crystal	case	functional	remark	⁹¹Zr isotropic hyperfine coupling constant [MHz]
monoclinic ZrO₂	pair made of interstitial H and an Y-for-Zr substitution, charge -1, spin 1/2, about C1 symmetry, nucleus: Zr with 7 O at 2.14 to 2.26 Å and 1 H at 2.35 Å, with the most spin	HSE06	hardly checked against measurements for such a metal; this charge is never the stable one; much of the isotropic part may be the PAW potential's error; the isotropic part is numerically unsure by about 3 MHz; the orbital term is left out, and may be large; the isotropic part lacks core polarization	64.2